HISS predicts that a (11-20)-oriented surface of Sn<sub>2</sub>Ni<sub>3</sub>Zr<sub>2</sub> (space group R3m) (6.5 Å film) has a work function of 4.17 eV.
r2SCAN+rVV10 predicts that an ultrathin sheet of niobium tetrafluoride (space group I4/mmm) (1 layer) has a density of states within about 0.2 eV of the Fermi level of 0.318 states/eV per atom.
HSEsol predicts that an ultrathin sheet of CaFAt (space group P4/nmm) (1 layer) has an electron affinity of 2.24 eV.
HSE06 predicts that the neutral W vacancy in WTiB<sub>2</sub> (space group Amm2) (28-atom cell, from the pure elements) (remark: doubtful: it includes the strain energy of another functional's geometry) has a formation energy of 4.54 eV.